Computed values

At the PET-OMat-S (machine-learned potential) level, Cr3Co4Si in I4/mmm, tetragonal shows a bulk modulus of 205 GPa.
At the MACE-MPA-0 (machine-learned potential) level, Hf2PdN in Cmcm, orthorhombic shows a bulk modulus of 173 GPa.